DFT results

Calculations on a lone aluminum adatom at an A step on Al(111) whose edge has manganese in every second site with r2SCAN+rVV10 (remark: this method missed its lab check on barriers; the search for paths was incomplete; the added element's arrangement is assumed) yield an activation energy for step descent via the exchange mechanism, starting at the upper edge of 0.034 eV.